First-principles data

the O_N substitutional at an N dangling-bond site with two Si and one Ga neighbour, near a Si₃N₄/polar-face GaN interface (GaN(0001)/a-Si₃N₄, Ga face, interface 1, distance 1.4 Å into a-Si₃N₄) was studied in HSE06 hybrid DFT (remark: one site in one model; the defect moves or rebonds away from this site; not checked against measurements), where its passivation reaction energy (negative if exothermic) exchanging atoms with O2 molecules and N2 molecules (Fermi level at mid-gap of GaN) equals -3.19 eV.